MN15-L run on Ba1 O3 (Aea2, No. 41) finished: mean electron effective mass = 0.93 m_e